Simulation summary

Within HSE, a neutral Sn antisite on the Cu site in Ni6AuCu2Sn3 (I4/mmm) (cell size N_atoms = 24) is found to have a near-Fermi-level density of states (DOS, window half-width ≈ 0.4 eV) of 0.335 states/eV per atom.
BaTaNb3O6 (I4/mmm) was studied in r²SCAN, where its near-Fermi-level density of states (DOS, window half-width ≈ 0.4 eV) equals 0.217 states/eV per atom and its excess enthalpy over a mechanical mixture of P4/mmm BaNb4O6 and P4/mmm BaTa4O6 equals -6.382 meV atom⁻¹.
Within HISS, wolframite-type MgMoO4(001) (film 9.8 angstroms in thickness) is found to have an E_vac − E_VBM of 9.74 eV.
Within PBEsol+U, In2MnNiO6(010) (P21/c) (film 8.0 angstroms in thickness) is found to have a largest on-site spin moment of 3.028 μB.
Within MACE-MPA-0 (machine-learned potential), YbNi2P2 (Fmmm) is found to have an elastic constant C44 of 85.36 GPa, a Poisson's ratio from the Hill-averaged bulk and shear moduli of 0.270, a longitudinal sound velocity vl (polycrystalline) of 5.186 km s⁻¹, a transverse elastic wave velocity in the polycrystal of 2.913 km s⁻¹ and a Debye temperature (elastic) of 400.4 K.
A S-for-N substitution in Mn6CN2 (P-31m) (substituted fraction x = 1/6) was studied in r²SCAN, where its near-Fermi-level density of states (DOS, window half-width ≈ 0.4 eV) equals 0.541 states/eV per atom, its spin polarization near the Fermi level equals -7.53 %, its cell spin magnetic moment equals 46.96 μB and its largest on-site spin moment equals 2.757 μB.
Within GGA-PBEsol, a neutral H vacancy in Cs2NaScH6 (Fm-3m) (supercell size: 40 atoms, reference: pure elements) is found to have a defect formation energy of 1.22 eV.
cubic perovskite BaNbO3 (Pm-3m) was studied in MS2, where its near-Fermi-level density of states (DOS, window half-width ≈ 0.4 eV) equals 0.257 states/eV per atom.
UBiTe(100) (P4/nmm) (film 8.7 angstroms in thickness) was studied in SevenNet-0 (machine-learned potential), where its γ_surf equals 0.36 J m⁻².
CaMg2CdTe4 (I4/mmm) was studied in r2SCANh, where its mean atomic volume equals 28.5 Å³ per atom.
Within evGW@r2SCAN, BaPdO3 (P63mc) is found to have a theoretical bandgap of 3.93 eV.
Within SOGGA, Sc2Co3In (P63/mmc) is found to have a near-Fermi-level density of states (DOS, window half-width ≈ 0.4 eV) of 1.074 states/eV per atom, a spin polarization near the Fermi level of -37.72 % and a largest on-site spin moment of 0.809 μB.